Simulation summary

[derived from the RPA on formation and cohesion (on PBEsol's orbitals)] Pd2In3 (P-3m1): E_form(RPA) of the compound, normalized to one In atom = -0.90 eV